First-principles data

compound & space group & case & theory & density of states within about 0.4 eV of the Fermi level [states/eV per atom] \\
\hline
Hf4ZrCu & P4/mmm & Ta substituting for Zr, 1 in 4 & AM05 & 1.056 \\
Ti3Co5B2 & P4/mbm & - & DFT-HSE06 & 0.300 \\
Ti$_6$CN$_5$ & P-3m1 & P$_\text{N}$ center (site 3 of 3), 1-in-20 replacement & DFT-PBEsol & 0.371 \\
Hf3CuZn8 & Cm & neutral N interstitial, 36-atom cell & HSE12s & 0.423 \\